Calculated properties

Task: estimate the PBEsol result for non-polar orthorhombic (Pbcn) HfO2 with Zr on 25% of the cation sites, with the dopants filling adjacent cation planes in turn, normal to the polar phase's b axis (stress-free, Hf24Zr8O64 cell).
Answer: calculated VBM–CBM gap (counting any defect levels) 4.66 eV

Q: What does rev-vdW-DF2 give for a parallel bilayer of Bi2Se3 on InSe in AbbA BcAbC stacking (sites labeled bottom to top, uppercase for anions and lowercase for cations, strained to the same lattice parameter) (remark: not checked against measurements)?
A: The calculated VBM–CBM gap is 0.71 eV.

Task: estimate the HSE06 on r2SCAN+rVV10 geometries result for Si-doped polar orthorhombic Hf0.5Zr0.5O2 (Pca2₁) with Si on 6.25% of cation sites ((111) film, 0% epitaxial strain, one Hf15Zr15Si2O64 SQS supercell) (remark: not checked against measurements).
Answer: calculated VBM–CBM gap (counting any defect levels) 5.62 eV

Task: estimate the HSE06 on r2SCAN+rVV10 geometries result for rutile-phase TiO2 with 1 substitutional Sn on the Ti sublattice per 8-formula-unit supercell ((110) film coherently strained to SnO2, space group Cm) (remark: not checked against measurements).
Answer: calculated VBM–CBM gap 3.59 eV

Q: What does LDA give for a 5-layer stack of MoS2 in AbA BaB AcA CaC AcA stacking (sites lettered from the bottom, anions in capitals) (remark: not checked against measurements)?
A: The calculated VBM–CBM gap is 0.80 eV.

Q: What does LDA give for HfO2 in the tetragonal P42/nmc phase with 12.5% tellurium substitution on the cation sublattice (fully relaxed, single Hf28Te4O64 SQS) (remark: not checked against measurements; the tetragonal cell is distorted, and is tetragonal only on average)?
A: The calculated VBM–CBM gap (counting any defect levels) is 3.44 eV.

Task: estimate the r2SCAN+rVV10 result for wurtzite GaN doped with 58.3% Sc on the cation sites (fully relaxed, single Sc28Ga20N48 SQS) (remark: the same calculation in HSE06 missed its lab check).
Answer: calculated VBM–CBM gap (counting any defect levels) 2.72 eV

Task: estimate the HSE06 on r2SCAN+rVV10 geometries result for BaZrO3 perovskite ((110) thin film, -2% in-plane biaxial strain, Imma symmetry) (remark: not checked against measurements).
Answer: calculated VBM–CBM gap 4.80 eV

Task: estimate the HSE06 on r2SCAN+rVV10 geometries result for an NbOI2-type monolayer of NbOI2 (at -2% strain along the metal-oxygen chain axis with the other axis held, relaxed from a polar start) (remark: not checked against measurements; it has no polar well).
Answer: calculated VBM–CBM gap 1.48 eV

Q: What does HSE06 on r2SCAN+rVV10 geometries give for wurtzite GaN with Ca on 16.7% of the cation sites and Ti on 16.7% of the cation sites ((0001) film at -2% biaxial strain, one quasi-random Ga32Ca8Ti8N48 cell) (remark: this method missed its lab check)?
A: The calculated VBM–CBM gap (counting any defect levels) is 2.57 eV.

Task: estimate the HSE06 on r2SCAN+rVV10 geometries result for anatase-phase TiO2 with 1 Ti replaced by La and 1 O replaced by Cl in a cell of 8 formula units (stress-free Cm structure, most stable atomic arrangement found) (remark: not checked against measurements; the anatase cell is partly reconstructed; its symmetry isn't settled).
Answer: calculated VBM–CBM gap 3.94 eV

Q: What does HSE06 on r2SCAN+rVV10 geometries give for polar Pca2₁ ZrO2 containing Sr on 3.12% of cation sites together with compensating O-site vacancies on 1.56% of O sites ((111) film, +1% biaxial strain, Zr31SrO63 SQS cell, homogeneous polarization switching via the tetragonal phase)?
A: The calculated VBM–CBM gap (at the transition state) is 5.34 eV.

Q: What does HSE06 on r2SCAN+rVV10 geometries give for wurtzite ZnO with Ti on 2.08% of the cation sites and compensating vacancies on 2.08% of the cation sites (stress-free, one quasi-random Zn46TiO48 cell, lowest unconstrained path found for polarization reversal in 48 formula units)?
A: The calculated VBM–CBM gap (at the transition state) is 2.53 eV.

Task: estimate the HSE06 on r2SCAN+rVV10 geometries result for h-BN-like Al0.75Sc0.25N with 16.7% La substitution on the cation sublattice, layers constrained to be planar (in-plane lattice fixed to that of wurtzite (0001) at 0% biaxial strain, one Al28Sc12La8N48 special quasirandom structure) (remark: this method missed its lab check).
Answer: calculated VBM–CBM gap (counting any defect levels) 2.57 eV

Task: estimate the HSE06 on r2SCAN+rVV10 geometries result for polar orthorhombic (Pca21) Hf0.5Zr0.5O2 with uncompensated vacancies on 1.56% of the O sites (stress-free, one quasi-random Hf16Zr16O63 cell, uniform polarization reversal with oxygen crossing the cation planes, through Pbcm).
Answer: calculated VBM–CBM gap (at the transition state) 2.76 eV

Task: estimate the HSE06 on r2SCAN+rVV10 geometries result for h-BN-like GaN with 33.3% Yb substitution on the cation sublattice, layers constrained to be planar (fully relaxed, single Ga32Yb16N48 SQS) (remark: this method missed its lab check; 4f levels left out).
Answer: calculated VBM–CBM gap (counting any defect levels) 2.25 eV